First-principles data

compound	symmetry	system	method	remark	result
CdZn3S4	P-43m	S vacancy	r²SCAN with HSE06 band edges	further charges may be stable	(0/2+) defect level above the top of the valence band 1.45 eV; (0/2+) defect level below the bottom of the conduction band 1.49 eV; (2-/0) defect level above the top of the valence band 2.89 eV; (2-/0) defect level below the bottom of the conduction band 0.05 eV
Ba3SnTeS4	Cmcm	K on Ba's site, site 8f at 0 0.35 0.02	r²SCAN+rVV10 with HSE06 band edges	further charges may be stable	(-/0) defect level above the top of the valence band 0.68 eV; (-/0) defect level below the bottom of the conduction band 2.08 eV